Computed values

Crystal  Symmetry  System  Method  Remark  Result
CH2OH(ads) on PhEt/Mo(321) (PhEt coverage 1.2 nm⁻²)  -  1.67 nm² cell, PhEt: ethylbenzene  r2SCAN+rVV10//rev-vdW-DF2  the same calculation in rev-vdW-DF2 missed its lab check on clean surfaces; the clean surface's cell may differ in width  change in adsorption energy relative to the clean surface (positive = weaker binding) 0.10 eV
third TS of NH3-promoted hydrolytic Si–N bond scission in aqueous Si(NH2)(OH)2-NHSiH3 (a molecular model of silicon nitride)  -  3 further explicit waters, etchant at 1 mol/L, associative path; at this point: H transfer  B3LYP-D4/C-PCM  -  Si–N distance to the leaving group 1.891 Å; absolute value of the imaginary frequency 951 1/cm
amorphous oxide with a metal composition of In:Ga:Zn = 4:2:3  -  O atom (bonded to 3 In and 1 Zn; 3.39 Å from the defect) at an O vacancy with one H 3.5 Å away (charge -1; as H on metal; the missing O was bonded to 3 In and 1 Zn; the metals nearest to the vacant site are In at 1.9 Å, In at 2.2 Å, In at 2.2 Å, In at 2.4 Å and Zn at 2.9 Å)  LAK on r2SCAN geometries  such values missed their lab check; a learned potential made the glass; it may ionize in a larger cell; metals trap two of the electrons, and in HSE06 such forms are almost never as stable as charge +1  electric quadrupole coupling constant C_Q of the O-17 nucleus 0.76 MHz
third intermediate in the aqueous cleavage of the Si-N bond of SiF2-NH in the ring SiF2NH(SiH2NH)3 (a cluster model of silicon nitride) by water (helped by H3PO4)  -  3 further explicit waters, etchant at 1 mol/L, associative path; at this point: adduct  ωB97M-V/SMD//B3LYP-D4  -  Si-N Wiberg bond order (bond to the leaving group) 0.44; net atomic charge of the silicon centre from intrinsic atomic orbitals 1.85 e; IAO charge q(N) of the leaving atom -0.93 e
the reaction Co(cyclo[C(CHCH3)CHCHCHCH])(EtCp)* → Co(EtCp)* + cyclo[C(CHCH3)CHCHCHCH]* on Si-terminated CoSi2(111) precovered with 16.1 Si per nm²  -  1.49 nm² cell  harmonic transition-state theory on rev-vdW-DF2  this method missed its lab check on clean surfaces' barriers; DFT didn't follow the whole path  log10(kf/s⁻¹) at 200 °C -3.9; log10(kf/s⁻¹) at 300 °C -0.8; log10(kf/s⁻¹) at 400 °C 1.4; base-10 logarithm of the per-site reverse rate constant in s⁻¹ at 300 °C and unit coverages -12.9
low-cristobalite SiO2(101) (single-silanol coverage: 4.9 nm⁻²)  -  band of the Si-O stretch of OH bonded to Si (mixed with the motion of the slab's own bonds; 3 modes per cell) at the reacting site after the step O-HfCl3* + O → O-HfOCl2* + Cl (earlier: HfCl4 binds at O-H and loses Cl as HCl), 1.6 nm² cell  rev-vdW-DF2  the product may have lower forms  average interatomic distance in the bonds that stretch 1.626 Å
zircon (ZrSiO4)  -  N incorporated on the O sublattice next to La incorporated on the Zr sublattice, charge 0, spin 1, about Cs symmetry  HSE  such values missed their lab check; the ground state is unsure; not corrected for spin contamination  spin-spin contribution to the zero-field splitting D 45452 MHz; absolute value of the rhombic ZFS parameter E (spin-spin part) 331 MHz
hexagonal Cd  P6_3/mmc  cleavage along the (10-10) plane, cut between atomic planes 1.71 Å apart  PBEsol on rescaled r2SCAN geometries  not checked against measurements; may depend on the slab's thickness  relaxed work of separation W_sep in the 1×1 surface cell (both surfaces combined) 1.193 J m⁻²